When TiSiC2 (space group P63mc) is calculated with PBEsol, the C13 is 129.7 GPa, the C33 is 244.9 GPa, the C44 is 53.67 GPa, the Poisson's ratio from the Hill-averaged bulk and shear moduli is 0.322, the longitudinal wave velocity of the polycrystalline aggregate is 8.966 km s⁻¹ and the transverse elastic wave velocity in the polycrystal is 4.595 km s⁻¹. When MoSeTe (space group P-6m2) is calculated with LDA, the C13 is 14.24 GPa, the C33 is 51.77 GPa, the C44 is 20.14 GPa and the Poisson's ratio from the Hill-averaged bulk and shear moduli is 0.207.